crystal  space group  method  position of the reflectivity dip [nm]  reflectance at the local minimum of the reflection spectrum [%]
YNiAl4Ge2  R-3m, rhombohedral  r2SCAN  410  45
Ca3PdAl3Si2  P-62m, hexagonal  r2SCAN  690  45
Li2AuBi  F-43m  r2SCAN  560  38
YZrRh2  P4/mmm  r2SCAN  440  37
Sc4Ir2Al  R-3m, rhombohedral  r2SCAN  460  38
BaIn6Ga2  P4/mmm, tetragonal  r2SCAN  450  73
HoCuP2  P4/nmm, tetragonal  r2SCAN  450  36
Sc2HfAs2  P4/mbm, tetragonal  r2SCAN  440  38
Sc2Cu5Zn12  R-3m, rhombohedral  r2SCAN  450  39
Mg3Cu4Ge2  P-62m, hexagonal  r2SCAN  440  51
BaIr2Ge2  Fddd, orthorhombic  r2SCAN  700  35
BaZnP2  I4/mmm  r2SCAN  590  19
La2RhPdP2  P-6m2  r2SCAN  530  29
Cu2Al3  P-3m1, trigonal  r2SCAN  610  57
ScHfZn4  F-43m, cubic  r2SCAN  390  36
LaRh3P  I4mm, tetragonal  r2SCAN  570  53